DFT results

Crystal  Space group  Functional  Bulk modulus [GPa]
monoclinic Gd₂Mn₂Si₂C  C2/m, No. 12  r²SCAN  96
rhombohedral CdGa₄Sb₄Se  R3m, No. 160  r²SCAN  53